Calculated properties

1. beta-SiC, Al-for-C substitution, defect charge +1, spin moment 2 μB, concentration 1·10²⁰ cm⁻³, neglecting scattering by free electrons and holes: PBEsol (partly with r2SCAN force constants) + T-matrix and Boltzmann transport (remark: the same calculation in r2SCAN missed its lab check on dopants that give free carriers; the defect's scattering is probably a little low; leaves out scattering by the defect's spin or reorientation; rough, as its electronic state depends on the k-points; sensitive to a small gap between the defect's levels) mean phonon-defect scattering rate from the force-constant change alone (2 THz) 0.93 ns⁻¹, mean phonon-defect scattering rate from the force-constant change alone (3 THz) 6.6 ns⁻¹, mean phonon-defect scattering rate from the force-constant change alone (4 THz) 42 ns⁻¹, mean phonon-defect scattering rate from the force-constant change alone (6 THz) 320 ns⁻¹, mean phonon-defect scattering rate from the force-constant change alone (8 THz) 210 ns⁻¹, mean phonon-defect scattering rate from the force-constant change alone (12 THz) 140 ns⁻¹